Sr3InRhO6 in R-3c, holes | r2SCAN + spin-orbit coupling | peak τ-scaled power factor σS²/τ at 300 K: 14 ×10¹⁰ W/(m K² s) | peak τ-scaled power factor σS²/τ at 600 K: 15 ×10¹⁰ W/(m K² s) | peak τ-scaled power factor σS²/τ at 900 K: 15 ×10¹⁰ W/(m K² s)
manganochromite (MnCr2O4) | r2SCAN+U | energy above hull (E_hull): 0.0 meV atom⁻¹ | density: 4.91 g/cm³; vs observed: density = 4.97 g/cm³ (spinel)
SrAu2GeS4 in I222 | r2SCAN and r2SCAN+rVV10 | highest polar LO phonon frequency: 388 cm^-1
CdGeN2 in I-42d | r²SCAN | highest polar LO phonon frequency: 809 cm^-1
Sr3V2O8 in R-3m, electrons | HSE06 + spin-orbit coupling | Seebeck coefficient at 300 K and a carrier concentration of 1e+18 cm⁻³: -678 μV/K | Seebeck coefficient at 300 K and a carrier concentration of 1e+19 cm⁻³: -480 μV/K | Seebeck coefficient at 300 K and a carrier concentration of 1e+20 cm⁻³: -284 μV/K | Seebeck coefficient at 300 K and a carrier concentration of 1e+21 cm⁻³: -108 μV/K
tetragonal NaEuCu2F8 in I422, No. 97 | r²SCAN | energy above hull (E_hull): 0.0 meV atom⁻¹ | crystal binding energy relative to isolated atoms: 4.27 eV/atom | density: 5.00 g/cm³
monoclinic ZnNiAlO4 in C2/c, No. 15 | r2SCAN+U | specific heat at constant volume at 298 K: 0.576 J/(g K)
monoclinic La2InGaO6 in P2_1/c, No. 14 | r²SCAN | vibrational frequency with the highest IR intensity: 340 cm^-1 | IR intensity of the most intense mode: 1344 km/mol | sum of IR intensities: 8583 km/mol | highest polar LO phonon frequency: 621 cm^-1
orthorhombic LuIrSi in Pnma, No. 62, negative charge carriers (e⁻) | r2SCAN + spin-orbit coupling (remark: The undoped crystal's own electrons and holes change the coefficient by 10 μV/K or more up to 10²¹ per cm³ at 300 K, up to 10²¹ at 600 K and up to 10²¹ at 900 K, and the second set's often at heavier doping and lower temperature too. Those values hang on the overlap, and on giving electrons and holes the same relaxation time. HSE06 gives these bands no gap) | Seebeck coefficient at 300 K and a carrier concentration of 1e+18 cm⁻³: -5 μV/K | Seebeck coefficient at 300 K and a carrier concentration of 1e+19 cm⁻³: -5 μV/K | Seebeck coefficient at 300 K and a carrier concentration of 1e+20 cm⁻³: -5 μV/K | Seebeck coefficient at 300 K and a carrier concentration of 1e+21 cm⁻³: -6 μV/K
tetragonal ZnNi(CN)4 in P4_2/mcm, No. 132, valence-band holes | HSE06 + spin-orbit coupling (remark: The holes are so heavy that they may hop rather than move in bands, which the calculation assumes) | Seebeck coefficient at 600 K and a carrier concentration of 1e+18 cm⁻³: 812 μV/K | Seebeck coefficient at 600 K and a carrier concentration of 1e+19 cm⁻³: 613 μV/K | Seebeck coefficient at 600 K and a carrier concentration of 1e+20 cm⁻³: 414 μV/K | Seebeck coefficient at 600 K and a carrier concentration of 1e+21 cm⁻³: 209 μV/K
orthorhombic UTiNb2O10 in Fddd, No. 70 | r²SCAN | specific heat at constant volume at 298 K: 0.419 J/(g K)
monoclinic LiH3As2O7 in C2/m, No. 12, negative charge carriers (e⁻) | HSE06 + spin-orbit coupling | Seebeck coefficient at 900 K and a carrier concentration of 1e+18 cm⁻³: -558 μV/K | Seebeck coefficient at 900 K and a carrier concentration of 1e+19 cm⁻³: -361 μV/K | Seebeck coefficient at 900 K and a carrier concentration of 1e+20 cm⁻³: -176 μV/K
trigonal GaSiO3 in P-31m, No. 162 | r²SCAN | Ga-projected mean phonon frequency: 229 cm^-1 | Si-projected mean phonon frequency: 527 cm^-1 | O-projected mean phonon frequency: 564 cm^-1
monoclinic CaSc2Se4 in P2/m, No. 10 | HSE06 + spin-orbit coupling | σ/τ in the direction of maximum conductivity at zero doping and T = 900 K: 0.0011 ×10¹⁸ per Ω m s | undoped electrical conductivity over relaxation time along the second principal axis at 900 K: 0.00098 ×10¹⁸ per Ω m s | σ/τ (no doping, third principal direction, T = 900 K): 0.00044 ×10¹⁸ per Ω m s
trigonal NiPtIrO6 in P-31c, No. 163 | r2SCAN+U | Ni-projected mean phonon frequency: 188 cm^-1 | Pt-projected mean phonon frequency: 193 cm^-1 | Ir-projected mean phonon frequency: 193 cm^-1 | O-projected mean phonon frequency: 484 cm^-1
D022 TiAl3 in I4/mmm, No. 139, temp. 600 K | r²SCAN (remark: metallic, and in good metals electrons carry most of the heat; by r2SCAN, their part is 77 W/(m K) at 300 K; the lattice part leaves out scattering by electrons, so may be too high) | lattice thermal conductivity: 17 W m-1 K-1 | isotopically pure κ_ph: 18 W m-1 K-1 | polycrystalline lattice thermal conductivity (100 nm grain size): 14 W m-1 K-1 | thermal diffusivity α (lattice only): 6.7 mm²/s | ρc_v: 2.55 MJ/(m³ K) | heat-capacity-weighted anharmonic linewidth (% of frequency): 1.1